First-principles data

[DFT-PBE] ordered Mg0.5Zn0.5O [P3m1]: E_f = -2.05 eV per atom
[DFT-PBEsol] ordered Hf0.5Zr0.5MoC2 [C2/m]: E_f = -0.52 eV per atom
[PBE+U] β-Mn2V2O7 [C2/m], (110) surface, 5.1 Å film: net magnetic moment μ = 0.91 μB/atom
[DFT-HSE06] ScSbSe2Te [R3m], 2D sheet, 1 layer: computed min. direct gap = 1.830 eV